Computed values

* elementary step Ir(PF₃)* → Ir* + PF₃* on the Al/Ir-terminated IrAl(110) slab: RPBE//rev-vdW-DF2 (remark: no saddle, as the path falls straight to the products) top of the proposed energy profile, referenced to the adsorbed reactant 1.23 eV
* reaction Al(C₂H₅)₂Br* → Al(C₂H₅)Br* + C₂H₅* on Al-terminated γ-TiAl(110): RPBE//rev-vdW-DF2 (remark: no saddle, as the path falls straight to the products) top of the proposed energy profile, referenced to the adsorbed reactant 0.00 eV, E_max(proposed path) − E(gas-phase reactant) -0.46 eV
* Al(CH₃)Cl₂* → Al(CH₃)Cl* + Cl* on Al/Rh-terminated RhAl(110): rev-vdW-DF2 (remark: this method missed its lab check; no saddle was found on the path) top of the proposed energy profile, referenced to the adsorbed reactant 0.01 eV, E_max(proposed path) − E(gas-phase reactant) -1.81 eV
* dissociation of Co(cyclo[CCHCHCHCH])(CO)₂* into Co(CO)₂* and cyclo[CCHCHCHCH]* on Al/Co-terminated CoAl(110): optB88-vdW//rev-vdW-DF2 (remark: the same calculation in rev-vdW-DF2 missed its lab check; no saddle, and the path may rise further) top of the proposed energy profile, referenced to the adsorbed reactant 1.32 eV
* MoO–acac bond cleavage in MoO(acac)*, leaving MoO* and acac*, on Mo(321), acac: acetylacetonate: r2SCAN+rVV10//rev-vdW-DF2 (remark: the same calculation in rev-vdW-DF2 missed its lab check; the barrier may be far too high, as the path may not begin at the reactant's lowest pose; no saddle, as the path falls straight to the products) top of the proposed energy profile, referenced to the adsorbed reactant 1.52 eV
* splitting of Co(PF₃)₃* into Co(PF₃)₂* and PF₃* on the CoSi₂(111) surface with silicon as the outermost layer: r2SCAN+rVV10//rev-vdW-DF2 (remark: the same calculation in rev-vdW-DF2 missed its lab check; no saddle, as the path falls straight to the products; the top lies below the separated reactants or products) top of the proposed energy profile, referenced to the adsorbed reactant -0.14 eV
* reaction SiCl₃(a) → SiCl₂(a) + Cl(a) on RhSi(011) in the MnP structure with Si termination (axes b < a < c): r2SCAN+rVV10//rev-vdW-DF2 (remark: the same calculation in rev-vdW-DF2 missed its lab check; no saddle, as the path falls straight to the products; the top lies below the separated reactants or products) top of the proposed energy profile, referenced to the adsorbed reactant -0.05 eV
* splitting of adsorbed H₂ into 2 adsorbed hydrogen atoms on the iridium (111) surface bearing 3.1 acetylacetonate groups per square nanometer, 1.61 nm² cell, acac: acetylacetonate: RPBE//rev-vdW-DF2 (remark: an adsorbed state may be short-lived; only a state on top of the layer, and a chemisorbed one may have been missed; it may split as it lands; the layer has a lower arrangement that the search missed; the search may have missed a lower arrangement of the layer; no saddle, as the path falls straight to the products) top of the proposed energy profile, referenced to the adsorbed reactant 0.19 eV
* iodine transfer from adsorbed SiI₂N(C(CH₃)(NCH₃))(CH₃) to the Si-terminated (011) face of IrSi (axis order b < a < c) to form SiIN(C(CH₃)(NCH₃))(CH₃)* + I*: optB88-vdW//rev-vdW-DF2 (remark: the same calculation in rev-vdW-DF2 missed its lab check; no saddle, as the path falls straight to the products) top of the proposed energy profile, referenced to the adsorbed reactant 0.16 eV
* the reaction SiBr2I2* → SiBrI2* + Br* on Si-terminated Mo3Si(110): RPBE//rev-vdW-DF2 (remark: no saddle, and the path may rise further) top of the proposed energy profile, referenced to the adsorbed reactant 0.20 eV, E_max(proposed path) − E(gas-phase reactant) -0.56 eV
* dissociation of adsorbed AlH(N(CH₃)₃) into adsorbed AlH and adsorbed N(CH₃)₃ on Al-terminated RuAl(100): optB88-vdW//rev-vdW-DF2 (remark: the same calculation in rev-vdW-DF2 missed its lab check; no saddle was found on the path) top of the proposed energy profile, referenced to the adsorbed reactant 0.21 eV
* F atom transfer from adsorbed SiF₂CH₃ to the Si-terminated (112) surface of tetragonal MoSi₂, leaving SiFCH₃*: optB88-vdW//rev-vdW-DF2 (remark: the same calculation in rev-vdW-DF2 missed its lab check; no saddle was found on the path) top of the proposed energy profile, referenced to the adsorbed reactant 0.42 eV
* the reaction (Cp)* → cyclo[CCHCHCHCH]* + H* on Si-terminated PtSi(011) (axes b < a < c): rev-vdW-DF2 (remark: this method missed its lab check; no saddle, as the path falls straight to the products) top of the proposed energy profile, referenced to the adsorbed reactant 1.38 eV
* the reaction Rh(CO)4* → Rh(CO)3* + CO* on Rh(111): rev-vdW-DF2 (remark: this method missed its lab check; a ligand is bound by another atom than usual; no saddle, as the path falls straight to the products) top of the proposed energy profile, referenced to the adsorbed reactant 0.02 eV
* surface reaction Ru(acac)2(ads) → Ru(acac)(ads) + acac(ads) on Ru(101̄1), acac: acetylacetonate: optB88-vdW//rev-vdW-DF2 (remark: the same calculation in rev-vdW-DF2 missed its lab check; no saddle, and the path may rise further) top of the proposed energy profile, referenced to the adsorbed reactant 0.97 eV
* Al(CH₃)₃I(a) → Al(CH₃)₂I(a) + CH₃(a), Al₃Sc(111), Al/Sc termination: rev-vdW-DF2 (remark: this method missed its lab check; an adsorbate has partly split; no saddle, as the path falls straight to the products) top of the proposed energy profile, referenced to the adsorbed reactant 0.47 eV